{"compound": "Ba3InCrO6", "space_group": "R-3c, no. 167", "method": "r2SCAN", "ΔE_f [eV/atom]": -2.60}
{"compound": "BiBO3", "space_group": "P21/c", "method": "r2SCAN", "ΔE_f [eV/atom]": -1.99}
{"compound": "Zr3ON", "space_group": "C2/m, no. 12", "method": "r2SCAN", "ΔE_f [eV/atom]": -1.87}
{"compound": "Ru5PtGa6", "space_group": "Immm, no. 71", "method": "r2SCAN", "ΔE_f [eV/atom]": -0.42}